Calculated properties

Within DFT-r2SCAN, a dilute Ge dopant in Hf$_4$N$_5$Zr (I4/m, no. 87) is found to have a dilute heat of solution of Ge of 2.69 eV, a ΔH$_{sol}$(Ge) at saturation of 3.34 eV and a Ge-induced volume change per dopant atom of 15.6 Å3.

Within DFT-r2SCAN, a dilute Ge solute in MgNiSi2 (P21/m) is found to have a dilute heat of solution of Ge of 0.03 eV, a ΔH$_{sol}$(Ge) at saturation of 0.53 eV and a Ge-induced volume change per dopant atom of 2.3 Å3.

Within DFT-r2SCAN, a dilute Ge solute in rock-salt ZrN (Fm-3m) is found to have a dilute heat of solution of Ge of 2.52 eV, a ΔH$_{sol}$(Ge) at saturation of 2.96 eV and a Ge-induced volume change per dopant atom of 15.7 Å3.

A dilute Ge dopant in CSiTa$_2$ (P6$_3$/mmc, no. 194) was studied in DFT-r2SCAN, where its dilute heat of solution of Ge equals -0.04 eV, its ΔH$_{sol}$(Ge) at saturation equals -0.04 eV and its Ge-induced volume change per dopant atom equals 1.3 Å3.

Within DFT-r2SCAN, a dilute Ge dopant in Ta$_3$W (Immm, no. 71) is found to have a dilute heat of solution of Ge of -0.22 eV, a ΔH$_{sol}$(Ge) at saturation of 1.08 eV and a Ge-induced volume change per dopant atom of -0.6 Å3.

Within DFT-r2SCAN, a dilute Ge dopant in Co$_3$NiSi$_8$ (Pm$\bar{3}$m, no. 221) is found to have a dilute heat of solution of Ge of 0.46 eV, a ΔH$_{sol}$(Ge) at saturation of 0.46 eV and a Ge-induced volume change per dopant atom of 2.8 Å3.